Calculated properties

compound; case; functional; remark; result
free-standing (100) slab of nonpolar orthorhombic (Pbcn) HfO2 with 6 cation layers; indexed on a 4.9 × 5.7 × 5.2 Å cell, with 1 × (O replaced by NH) on each face per 30 Å² cell; one-shot HSE06 on r2SCAN+rVV10 orbitals and geometries; not checked against measurements; "γ_surf (mean of both faces, relative to the crystal and free NH3 and H2O at 0 K) 2.65 J/m2; energy with respect to the bulk monoclinic (P21/c) phase and isolated NH3 and H2O molecules at 0 K 882.8 meV per cation; E(parent bulk) − E(monoclinic P21/c bulk) 65.4 meV per cation; formation energy per NH replacing one O of the pristine slab, using NH3 and producing H2O (negative if favorable) 1.292 eV"
polar o-phase (Pca21) ZrO2 (110) film with 8 layers of metal ions and vacuum on both sides; polar axis c, bare; HSE06 on r2SCAN+rVV10 geometries; not checked against measurements; "γ_surf (mean of both faces) 1.53 J/m2; energy above the bulk monoclinic (P21/c) polymorph 506.2 meV per cation; E(parent bulk) − E(monoclinic P21/c bulk) 62.7 meV per cation; absolute difference in E_vac between the top and bottom surfaces 0.01 eV"